DFT results

nitrogen vacancy near the interface of silicon (001) with Si4O5N2, 1.9 Å into the a-Si4O5N2 layer from interface 2, bonded to 3 Si, E_F at E_V(Si), reference: N2 molecules by HISS (remark: one site in one model; a lower state of another sort isn't counted; not checked against measurements) → ΔE_f, charge state 0 5.22 eV
F_O in amorphous In-Ga-Zn-O (In:Ga:Zn = 1:3:6), O site, d(O–Ga) = 1.87, 1.95 Å and d(O–Zn) = 1.99, 2.33 Å in the defect-free cell, E_F = E_CBM, chemical potentials from ½F2 and ½O2 by r2SCAN (remark: a learned potential made the glass; not checked against measurements; one site in one model; in a larger cell the conduction band may take its electrons) → ΔE_f (charge -1) 0.73 eV
CCHC(O)CCHC(ads) on Mo(110) by RPBE//rev-vdW-DF2 (remark: the same calculation in rev-vdW-DF2 missed its lab check) → formation energy w.r.t. CH4(g) + H2O(g) + H2(g) 7.43 eV
Al(CH3CH(CH2)CH3)2Cp adsorbed on Al-terminated Al3Ti(110) by rev-vdW-DF2 (remark: this method missed its lab check) → E_form vs. Al(CH3CH(CH2)CH3)2Cp(g) -0.87 eV, E_f [reference phases: Al(s), CH4(g), H2(g)] 10.02 eV
self-trapped holes (peroxide, charge state +2) in amorphous In-Ga-O (In:Ga = 3:1), on atoms within a few Å of an O site at the VBM, initially bonded to Ga (2.03 Å), In (2.08 Å) and In (2.08 Å), E_F at the CBM, relative to the pristine film by HSE06 (relaxed in HSE06) (remark: a learned potential made the glass; not checked against measurements, and a related check on crystals missed; one site in one model) → ΔE_f (charge +2) 2.42 eV
CH3N(ads) on W(110) by r2SCAN+rVV10//rev-vdW-DF2 (remark: the same calculation in rev-vdW-DF2 missed its lab check) → formation energy w.r.t. CH4(g) + NH3(g) + H2(g) -0.83 eV
adsorbed cyclic CH2CH2CH2CH2CH on the CoAl(110) surface exposing both Al and Co by rev-vdW-DF2 (remark: this method missed its lab check) → ΔE_f [CH4(g)/H2(g) reference] 3.55 eV
Ru(cymene) adsorbed on Ru(10-15), cymene: p-cymene by optB88-vdW//rev-vdW-DF2 (remark: the same calculation in rev-vdW-DF2 missed its lab check) → E_f [reference phases: Ru(s), CH4(g), H2(g)] 5.98 eV
CNH(ads) on Pt(111) by RPBE//rev-vdW-DF2 (remark: the same calculation in rev-vdW-DF2 missed its lab check) → formation energy w.r.t. CH4(g) + NH3(g) + H2(g) 2.22 eV
interstitial-type H defect near the interface of a monoclinic HfO2(001) layer on non-crystalline SiO2, 1.6 Å into the amorphous SiO2 from interface 1, bonded to 1 O at charge +1, bonded to 1 Si at charge -1, Fermi level at the VBM of monoclinic HfO2, against H2 molecules by HISS (remark: one site in one model; includes a wider rearrangement of the stack; the H stays a proton, with its electrons on the stack's own atoms; not checked against measurements) → ΔE_f, charge state 0 1.33 eV
N on O's site in amorphous In-Ga-Zn oxide (In:Ga:Zn = 2:1:1), at an O site originally bonded to Ga at 1.79 Å, Zn at 1.93 Å, In at 2.08 Å, Fermi level at the conduction band minimum, against ½N2 and ½O2 by HSE06 (relaxed in HSE06) (remark: a learned potential made the glass; not checked against measurements, and a related check on crystals missed; one site in one model) → ΔE_f (charge +1) 5.24 eV, ΔE_f (charge 0) 4.67 eV, ΔE_f (charge -1) 4.58 eV
interstitial H2 molecule in 4:1:1 amorphous In-Ga-Zn oxide (ratio In:Ga:Zn), mean for sites next to voids, Fermi energy at the conduction band edge, with respect to gaseous H2 by HSE06 (relaxed in HSE06) (remark: a learned potential made the glass; not checked against measurements) → ΔE_f of undissociated H2 in the 0 charge state 0.26 eV
Sc(CH3NC(CH3)NCH2)(Me-amd) adsorbed on Sc/Si-terminated ScSi(010) (axes c < a < b), Me-amd: N,N'-dimethylacetamidinate by rev-vdW-DF2 (remark: this method missed its lab check) → formation energy ΔE_f with respect to solid scandium and gaseous CH4, NH3 and H2 3.53 eV
interstitial oxygen in amorphous indium gallium zinc oxide (In:Ga:Zn = 1:2:1), at a site where it rests at charge 0 as a peroxide ion, with O bonded to Ga at 1.91 Å, Zn at 1.94 Å, and O bonded to Ga at 1.87 Å, Fermi level at the conduction band minimum, against ½O2 by HISS (remark: a learned potential made the glass; not checked against measurements, and a related check on crystals missed; a single hole may be bound too weakly; one site in one model) → ΔE_f (charge -1) -0.39 eV
MoO(OH)Br2 adsorbed on Mo/N-terminated β-Mo2N(001) by rev-vdW-DF2 (remark: this method missed its lab check) → formation energy ΔE_f with respect to solid molybdenum and gaseous HBr, H2O and H2 -5.83 eV
SiCl2N(C(CH3)(NCH(CH3)2))(CH(CH3)2) adsorbed on Si-terminated CoSi2(111) by optB88-vdW//rev-vdW-DF2 (remark: the same calculation in rev-vdW-DF2 missed its lab check) → E_form relative to CH4, NH3, SiH4, HCl and H2 gases 2.50 eV